Calculated properties

When MgZrAu6 (C2/m) is calculated with r2SCAN, the interband ε2 at 0.5 eV is 52, the interband ε2 at 0.75 eV is 43, the interband ε2 at 1 eV is 42, the interband ε2 at 1.25 eV is 46, the interband ε2 at 1.5 eV is 32 and the interband ε2 at 2 eV is 21.
When monoclinic KPbAcO3 (No. 11) is calculated with r²SCAN+rVV10, the average electron effective mass is 0.44 m₀.
When orthorhombic Pd3AgAu2 (No. 65) is calculated with r2SCAN, the optical absorption per unit volume of a small spherical particle in water between 400 and 700 nm is 20 μm²/μm³ and the optical absorption per unit volume of a small spherical particle in water between 700 and 1350 nm is 5.5 μm²/μm³.
We ran r2SCAN on cubic Ba2LuReO6 (No. 225) and found that its D(EF) with spin-orbit interaction is 0.37 per eV per atom.
When rhombohedral Zn3Ga4 (No. 148) is calculated with r2SCAN, the R(450 nm) is 92 %, the R(550 nm) is 92 %, the R(633 nm) is 93 % and the R(650 nm) is 93 %.
When rhombohedral LiTlSr2Br6 (No. 146) is calculated with r²SCAN+rVV10 shifted to the HSE06 gap, the refractive index extrapolated to infinite wavelength is 1.82, the ε∞ is 3.31, the 589 nm refractive index is 1.86, the optical birefringence (λ → ∞) is 0.018, the refractive-index anisotropy at 589 nm is 0.019 and the Abbe coefficient is 27.
We ran HSE06 on LaNiO3 (Pnma) and found that its computed energy band gap is 0.00 eV. Measurements on LaNiO3 (phase not stated) find a band gap of 0 eV (metallic, no gap).
When monoclinic CoMnP4O12 (No. 15) is calculated with r²SCAN+U, the EFG tensor eigenvalue Vzz for Co is 8.74 ×10²¹ V/m², the Co quadrupolar asymmetry parameter ηQ is 0.96, the size of the Co NMR quadrupolar coupling CQ is 88.8 MHz, the highest zero-field quadrupole resonance frequency of the Co nuclei is 17.1 MHz, the EFG tensor eigenvalue Vzz for Mn is 1.62 ×10²¹ V/m² and the Mn quadrupolar asymmetry parameter ηQ is 0.70.
We ran r2SCAN on tetragonal RuPdPt2 (No. 123) (remark: metallic, and in good metals electrons carry most of the heat) and found that its ratio of bulk modulus to shear modulus is 2.50, its longitudinal sound velocity is 4.85 km/s, its transverse acoustic velocity is 2.48 km/s, its Debye velocity is 2.77 km/s, its TD is 337 K and its minimum phonon thermal conductivity is 0.91 W/mK.
We ran r2SCAN on trigonal Pt2SnSe3 (No. 164) and found that its real part of the relative permittivity at 633 nm is 2.1 and its absorptive part ε2 of the complex permittivity for 633 nm light is 17.
When orthorhombic LiSmEu2O4 (No. 62) is calculated with HSE06 (remark: 4f levels left out), the computed energy band gap is 0.81 eV.
When hexagonal Zr2Co3Sn (No. 194) is calculated with r2SCAN, the interband ε2 at 0.5 eV is 84, the interband ε2 at 0.75 eV is 65, the interband ε2 at 1 eV is 58, the interband ε2 at 1.25 eV is 29, the interband ε2 at 1.5 eV is 24 and the interband ε2 at 2 eV is 23.